| formula | space group | case | theory | result |
|---|---|---|---|---|
| cubic HfWZn4 | F-43m, no. 216 | neutral tungsten-site vacancy, 24-atom cell, from the pure elements | PET-MAD-S 1.6 (machine-learned potential) | formation energy E_f 0.74 eV |
| tetragonal Hf2ZnIn(1 1 0) slab | P4/mmm, no. 123 | 10.7 Å film | MS-PBEl | DOS within ~0.2 eV of EF 1.002 states/eV per atom |